ωB97X-D3(BJ) run on activated complex through which GeH4 and Al(CH3)2Cl exchange ligands in the gas phase to form GeH3Cl and AlH(CH3)2, singlet pathway finished: d(Ge–H) of the breaking bond = 1.87 Å, Mayer bond order of the breaking Ge–H bond = 0.38, d(Al–Cl) of the breaking bond = 2.30 Å, Mayer bond order of the breaking Al–Cl bond = 0.61, interatomic distance R(Ge-Cl) of the incipient bond = 2.42 Å, forming-bond Ge-Cl Mayer BO = 0.54
ωB97X-D3(BJ) run on gas-phase oxidative addition of GeH4 to the acetylacetonate complex Rh(C2H4)(acac), yielding RhH(C2H4)(GeH3)(acac), acac: acetylacetonate (remark: the bond is only partly broken in the product) finished: d(Ge–H) of the broken bond in the product = 1.90 Å, Mayer bond order of the broken Ge-H bond in the product = 0.30, length of the new rhodium–germanium bond in the reaction product = 2.38 Å, Mayer bond order (MBO) of the newly formed Rh–Ge bond in the product = 0.79, length of the new rhodium–hydrogen bond in the reaction product = 1.57 Å, Mayer bond order (MBO) of the newly formed Rh–H bond in the product = 0.67